Calculations on the neutral Hf_Al defect (site 2 of 2) in Hf₂ZrIrAu₂Al₃ (No. 38) (supercell size: 36 atoms, reference: pure elements) with DFT (PBEsol) yield a formation energy of 1.17 eV.
Calculations on the neutral Ni_Ga defect (next to 3 Ni and 3 Pd) in La₂Pd₃NiGa₂ (No. 156) (supercell size: 32 atoms, reference: pure elements) with DFT (PBEsol) yield a formation energy of 1.13 eV.
With r2SCAN meta-GGA, we obtain for a neutral Cu vacancy (next to 6 Au, 4 Cu and 2 Pt) in PtAu2Cu3 (C2/m) (36-atom cell, from the pure elements) a formation energy of 0.75 eV.
Calculations on the neutral As_P defect (next to 4 Al) in In₂Al₃P₂As₃ (No. 44) (supercell size: 30 atoms, reference: pure elements) with MACE-MPA-0 (machine-learned potential) yield a formation energy of 0.19 eV.
With MACE-MPA-0 (machine-learned potential), we obtain for the neutral Vac_Zr defect (site 2 of 2) in Zr₂TiMoC₄ (No. 160) (supercell size: 32 atoms, reference: pure elements) a formation energy of 6.64 eV.
With DFT (PBEsol), we obtain for the neutral Vac_Ga defect (site 1 of 2) in CaGa₄ (No. 2) (Ga-rich environment, 25 atoms per supercell) a formation energy of 0.64 eV.
With r2SCAN meta-GGA, we obtain for the neutral Ag_Se defect (4-fold site) in Ba₂Ag₂Se₃ (No. 2) (supercell size: 28 atoms, reference: pure elements) a formation energy of 3.58 eV.
With HSE06 hybrid DFT, we obtain for the neutral Vac_P defect (next to 3 Al and 1 Ga) in GaAl₂N₂P (No. 1) (supercell size: 24 atoms, reference: pure elements) (remark: doubtful: it includes the strain energy of another functional's geometry) a formation energy of 2.39 eV.
Calculations on the neutral Vac_In defect (4-fold site) in RhIn₂S₄ (No. 74) (supercell size: 28 atoms, reference: pure elements) with PET-MAD-S 1.6 (machine-learned potential) yield a formation energy of 0.43 eV.
With DFT (PBEsol), we obtain for the neutral Sb_Ag defect in RbK₃Ag₂Sb₂ (No. 6) (supercell size: 32 atoms, reference: pure elements) (remark: doubtful) a formation energy of 0.50 eV.
Calculations on the neutral Vac_Ag defect (8-fold site) in Mg₅Ag₄Cu (No. 123) (supercell size: 40 atoms, reference: pure elements) with r2SCAN+D4 (remark: doubtful: it includes the strain energy of another functional's geometry) yield a formation energy of 0.88 eV.
With r2SCAN meta-GGA, we obtain for a neutral C-on-Ni antisite in NiCN2 (Cmcm) (32-atom cell, from the pure elements) (remark: doubtful: it includes the strain energy of another functional's geometry) a formation energy of 4.20 eV.
Calculations on a neutral Ge vacancy (next to 4 Ge) in Ge4Si (I41/amd) (50-atom cell, Si-rich) with HSE06 hybrid DFT (remark: doubtful: it includes the strain energy of another functional's geometry) yield a formation energy of 3.43 eV.
With r2SCAN+D3(BJ), we obtain for the neutral Vac_Se defect (site 2 of 5) in TiPt₂SSe₅ (No. 156) (supercell size: 36 atoms, reference: pure elements) a formation energy of 2.06 eV.
With r2SCAN meta-GGA, we obtain for the neutral Va_Nb defect in NbVGe₂Sb₂ (No. 99) (supercell size: 24 atoms, reference: pure elements) a formation energy of 2.50 eV.
Calculations on the neutral Sn_Hf defect (13-fold site) in Hf₆RhSn₂ (No. 189) (supercell size: 27 atoms, reference: pure elements) with r2SCAN meta-GGA yield a formation energy of 1.37 eV.
Calculations on the neutral Arᵢ defect in Y₆RuI₁₀ (No. 2) (supercell size: 34 atoms, reference: pure elements) with r2SCAN+D3(BJ) yield a formation energy of 1.07 eV.
With DFT-LDA, we obtain for a neutral Ni-on-Al antisite in PdNi3Ga3Al (R3) (32-atom cell, from the pure elements) (remark: doubtful: it includes the strain energy of another functional's geometry) a formation energy of 2.19 eV.
With DFT (PBEsol), we obtain for the neutral Bi_Ni defect (12-fold site) in Ni₅GaBi (No. 123) (supercell size: 28 atoms, reference: pure elements) a formation energy of 3.33 eV.
Calculations on a neutral Al vacancy in Y3Cu2Al (P4/mmm) (24-atom cell, from the pure elements) with SevenNet-0 (machine-learned potential) yield a formation energy of 1.36 eV.
Calculations on the neutral Nᵢ defect in AgSn₂TeSe₃ (No. 166) (supercell size: 28 atoms, reference: pure elements) with optPBE-vdW (remark: doubtful: it includes the strain energy of another functional's geometry) yield a formation energy of 1.52 eV.
Calculations on the neutral Vac_Ti defect in Ti₃TaN (No. 221) (supercell size: 40 atoms, reference: pure elements) with WC (remark: doubtful: it includes the strain energy of another functional's geometry) yield a formation energy of 4.48 eV.
With r2SCAN meta-GGA, we obtain for a neutral As-on-In antisite in InGa3As4 (Pmm2) (32-atom cell, from the pure elements) a formation energy of 2.09 eV.
With r2SCAN meta-GGA, we obtain for the neutral Vac_As defect in Ga₆N₂P₃As (No. 156) (supercell size: 48 atoms, reference: pure elements) (remark: doubtful) a formation energy of 2.45 eV.